First-principles data

compound, space group, system, theory, remark, density of states within about 0.4 eV of the Fermi level [states/eV per atom]
CoP3, "Im-3, cubic", "neutral P antisite on the Co site (P_{Co}), 32-atom simulation cell", PBE, doubtful, 0.233
SnSrP, "P4/nmm, tetragonal", -, BLYP, "doubtful: the average over energy may be far from the value at the Fermi level itself, and can even change the other way", 0.274
LaIr2, Fd-3m, "neutral La vacancy, 24-atom cell", r2SCAN, "doubtful: the average over energy may be far from the value at the Fermi level itself, and can even change the other way", 0.706
ordered Ta0.75Nb0.25C, "I4/mmm, tetragonal", "neutral vacant Nb site (Va_{Nb}), 32-atom simulation cell", PBE, -, 0.311